We ran PBEsol + Boltzmann transport with a constant relaxation time on Rb2LaNb2O7 (Cmcm) (r2SCAN structure, axes c < b < a) (remark: the same calculation in r2SCAN missed its lab check on Hall coefficients for a constant mean free path; the mean Hall coefficient's sign depends on the scattering that is assumed; may not be converged; so anisotropic that a polycrystal's value can lie far from the mean; numerically unsure, as it hardly conducts in one direction) and found that its ordinary low-field Hall coefficient RH for B ∥ a at 295 K (negative for electrons) is -11.3 ×10⁻¹⁰ m³/C, its ordinary low-field Hall coefficient RH for B ∥ b at 295 K (negative for electrons) is 17.9 ×10⁻¹⁰ m³/C, its 295 K low-field ordinary Hall coefficient (B along c, electrons negative, holes positive) is 12.5 ×10⁻¹⁰ m³/C and its ordinary Hall effect (OHE) coefficient averaged over orientations at 295 K (weak field, negative for electrons) is 6.38 ×10⁻¹⁰ m³/C.
We ran PBEsol + Boltzmann transport with a constant mean free path on Li5In4 (P-3m1) (r2SCAN structure) (remark: the same calculation in r2SCAN missed its lab check) and found that its ordinary low-field Hall coefficient RH for B ∥ a at 295 K (negative for electrons) is 5.37 ×10⁻¹⁰ m³/C, its 295 K low-field ordinary Hall coefficient (B along c, electrons negative, holes positive) is 13.0 ×10⁻¹⁰ m³/C and its ordinary Hall effect (OHE) coefficient averaged over orientations at 295 K (weak field, negative for electrons) is 7.92 ×10⁻¹⁰ m³/C.
We ran PBEsol + Boltzmann transport with a constant mean free path on LaNiIn (P-62m) (r2SCAN structure) (remark: the same calculation in r2SCAN missed its lab check; so anisotropic that a polycrystal's value can lie far from the mean) and found that its ordinary low-field Hall coefficient RH for B ∥ a at 295 K (negative for electrons) is 1.09 ×10⁻¹⁰ m³/C, its 295 K low-field ordinary Hall coefficient (B along c, electrons negative, holes positive) is 6.10 ×10⁻¹⁰ m³/C and its ordinary Hall effect (OHE) coefficient averaged over orientations at 295 K (weak field, negative for electrons) is 2.76 ×10⁻¹⁰ m³/C.
We ran RPBE + Boltzmann transport with electron-phonon scattering on LiPtGa2 (Fm-3m) (remark: the same calculation in r2SCAN missed its lab check on Hall coefficients for a constant mean free path) and found that its initial slope dρ_H/dB of the ordinary Hall resistivity at 295 K (negative if electron-like) is 1.32 ×10⁻¹⁰ m³/C and its μ_Hall (T = 295 K, e-ph scattering only) is 12 cm2/V·s.